Computed values

an unsupported (100) nanosheet comprising 6 cationic layers of antipolar Pbca-ZrO2 (reference cell for hkl: 10.1 × 5.3 × 5.1 Å, adsorbate loading per face: 2 HF per 27 Å²) was studied in r²SCAN+rVV10 (remark: not checked against measurements), where its percent change in the distance between cation planes 1 and 2 with respect to the bulk (counting inward from each surface and averaging the two) equals 0.0 %, its percent change in the distance between cation planes 2 and 3 with respect to the bulk (counting inward from each surface and averaging the two) equals 0.0 % and its percent change in the distance between cation planes 3 and 4 with respect to the bulk (counting inward from each surface and averaging the two) equals 0.1 %.

a free-standing (011) film of 8 cation layers cut from monoclinic (P21/c) HfO2 (with 3 HF taken up on each face per 37 Å² cell) was studied in r²SCAN+rVV10 (remark: not checked against measurements), where its percent change in the distance between cation planes 1 and 2 with respect to the bulk (counting inward from each surface and averaging the two) equals 4.2 %, its percent change in the distance between cation planes 2 and 3 with respect to the bulk (counting inward from each surface and averaging the two) equals -1.5 %, its percent change in the distance between cation planes 3 and 4 with respect to the bulk (counting inward from each surface and averaging the two) equals 2.6 % and its percent change in the distance between cation planes 4 and 5 with respect to the bulk (counting inward from each surface and averaging the two) equals -0.8 %.

an M-phase (P21/c) Hf0.5Zr0.5O2 (111) film with 5 layers of metal ions and vacuum on both sides (interleaved Hf and Zr planes, each face modified by 1 replacement(s) of one O with 2 F per 49 Å² cell) was studied in r²SCAN+rVV10 (remark: not checked against measurements), where its percentage change from bulk in the separation of cation layers 1 and 2 (labelled from the surface whose vacuum level is higher) equals 0.1 %, its percentage change from bulk in the separation of cation layers 2 and 3 (labelled from the surface whose vacuum level is higher) equals 0.0 %, its percentage change from bulk in the separation of cation layers 3 and 4 (labelled from the surface whose vacuum level is higher) equals 0.0 % and its percentage change from bulk in the separation of cation layers 4 and 5 (labelled from the surface whose vacuum level is higher) equals 0.1 %.

I41/amd TiO2 (anatase) as a freestanding (110) slab 4 cation layers thick (clean surface) was studied in r²SCAN+rVV10 (remark: this method missed its lab check), where its percent change in the distance between cation planes 1 and 2 with respect to the bulk (counting inward from each surface and averaging the two) equals -51.0 % and its percent change in the distance between cation planes 2 and 3 with respect to the bulk (counting inward from each surface and averaging the two) equals 45.4 %.